Y₄Te₃Se₃S (C2)
functional: r²SCAN
remark: doubtful: the cell and its end members may not have kept one structure
energy of mixing from Y4Te3S4 and Y4Te3Se4 in the C2/m structure: 6.653 meV/atom